formula  symmetry  case  theory  remark  result
EuGa3Al  I4mm  +0.8% uniaxial strain along [001]  GGA-PBE  doubtful  N(E) within ~0.2 eV of E_F 0.386 states/eV per atom; DOS spin polarization near E_F 44.38 %
TiMo3N4  C2/m  -  r²SCAN  -  N(E) within ~0.2 eV of E_F 0.393 states/eV per atom
Ti3Co3Ge2Si  P-6  (10-10) plane strained biaxially by +1.5%  WC  -  N(E) within ~0.2 eV of E_F 0.761 states/eV per atom
IrCuAl2  P4/mmm  -  GGA-PBEsol  -  N(E) within ~0.2 eV of E_F 0.286 states/eV per atom
AuCuSn8  C222  under uniaxial strain of -1% in the [100] direction  r²SCAN  -  N(E) within ~0.2 eV of E_F 0.413 states/eV per atom
TiTa  R-3m  -  rev-vdW-DF2  -  N(E) within ~0.2 eV of E_F 1.510 states/eV per atom; mean magnitude of the group velocity on the Fermi surface 4.149 10⁵ m/s; ΔE relative to P-6m2 -8.35 meV per atom
rock-salt indium monotelluride  -  (001) plane strained biaxially by -1%  r²SCAN  -  N(E) within ~0.2 eV of E_F 0.449 states/eV per atom; energy difference ΔE with respect to the unstrained lattice 1.141 meV per atom; average in-plane normal stress (+ tensile, − compressive) -0.620 GPa
InGaSe3  R32  -  AM05  -  N(E) within ~0.2 eV of E_F 0.140 states/eV per atom
NbAs  Fm-3m  -  r2SCAN+rVV10  -  N(E) within ~0.2 eV of E_F 0.859 states/eV per atom; mean magnitude of the group velocity on the Fermi surface 5.722 10⁵ m/s
NiCuSnBi  Pmm2  -  WC  -  N(E) within ~0.2 eV of E_F 0.527 states/eV per atom
ferrous bromide  -  two-dimensional crystal  GGA-PBE  -  N(E) within ~0.2 eV of E_F 0.989 states/eV per atom; DOS spin polarization near E_F -100 %; highest spin magnetic moment among all atomic sites 3.572 Bohr magnetons
Y3TiO6  P-62m  (0001) plane strained biaxially by +2%  WC  -  N(E) within ~0.2 eV of E_F 0.425 states/eV per atom; DOS spin polarization near E_F 69.56 %; highest spin magnetic moment among all atomic sites 0.475 Bohr magnetons